When Te on O's site in monoclinic ZrO2 [P21/c] (on the O site with 4 Zr neighbours at a mean 2.21 Å, net spin 0 μB at charge +6 and 1 μB at charge +5) is calculated with DD-r2SCAN (remark: it has rearranged away from the named sites; one charge is never the lowest (negative U); an unsure charge correction; the host also self-traps holes; such values missed their lab check), the vertical hole photoionization energy of the defect in charge state +6 is 4.01 eV.
When gaseous RuMeF2 (name: difluoro(methyl)ruthenium) is calculated with ωB97M-V without VV10//ωB97X-D3(BJ), the dipole moment μ is 0.44 D.